Calculated properties

amorphous InGaZnO<sub>4</sub> with a low mass density of 5.53 g cm⁻³, O atom (neighbours Ga at 1.89 Å (which has 4 O), Ga at 1.92 Å (5 O), Ga at 2.05 Å (5 O), Ga at 2.07 Å (6 O)), defect-free, melt-quenched sample 7, broadened by 1 eV, energy scale aligned to the experimental peak of ZnO by r2SCAN with half a core hole (remark: not checked against measurements; a learned potential made the glass) -> peak cross-section of the O K-edge absorption (1st of 3 peaks) 1.27 Mb, peak cross-section of the O K-edge absorption (2nd of 3 peaks) 0.97 Mb, peak cross-section of the O K-edge absorption (3rd of 3 peaks) 0.81 Mb
amorphous Ga-Zn mixed oxide with a molar Ga-to-Zn ratio of 1:2, O atom (neighbours Zn at 1.91 Å (which has 4 O), Zn at 1.91 Å (4 O), Zn at 1.95 Å (4 O)), defect-free, melt-quenched sample 4 by r2SCAN ΔSCF (remark: not checked against measurements; a learned potential made the glass) -> core-level O 1s binding-energy shift (relative to its element's mean in the defect-free film) -0.82 eV